Crystal	Space group	System	Method	Remark	Result
a-In–Ga–Zn–O with cation ratio In:Ga:Zn = 1:3:2	-	O atom (bonded to 1 In and 3 Zn; 3.43 Å from the defect) at an O vacancy (charge 0; the missing O was bonded to 2 In and 1 Ga; nearest metals In at 1.6 Å, Ga at 1.9 Å, In at 2.0 Å, Ga at 3.2 Å and Ga at 3.2 Å)	r²SCAN	not checked against measurements; a learned potential made the glass; with the core hole its sign may differ	ΔEB(O 1s, initial state) with respect to the pristine-film O average -0.17 eV; initial-state O 1s core-level binding energy shift relative to the same atom in the defect-free structure 0.05 eV
ion-pair production in the gas phase (e + CF3CH2 → CF3⁺ + CH2⁻ + e)	-	parent molecule: 2,2,2-trifluoroethyl radical	PBE0-D3(BJ)//ωB97X-D3(BJ)	not checked against measurements	Eth (thermochemical, 0 K) 13.03 eV
bare TiN(100) versus amorphous Al2O3 with 7.2 OH per nm²	-	initial uptake of MoOCl4 after the inhibitor pyridine (100 Pa; a full layer wherever it stays), precursor at 10 Pa	transition-state theory on r²SCAN+rVV10 (no better than guessing on published processes)	this method missed its lab check on sticking probabilities; first steps on ideal surfaces, not a film's selectivity; one patch of a glass that a learned potential made; the limits are for a further step that takes 1 s or no time; the slab has a lower form; this approach missed its lab check on selectivity; uptake on TiN(100) may be too high	lower-bound log₁₀ uptake-rate ratio, TiN(100)/Al2O3, at 550 °C -3.2; upper limit of log10 of the uptake rate on TiN(100) over that on Al2O3 at 550 °C 0.0
monoclinic HfO2	P21/c	Mn incorporated on the Hf sublattice, q = -2, S = 5/2, approximately C1 symmetry	PBEsol on HSE06 geometries	-	N↑ − N↓ summed over all Hf atoms 0.07 electrons; N↑ − N↓ summed over all Mn atoms 4.52 electrons; N↑ − N↓ summed over all O atoms 0.41 electrons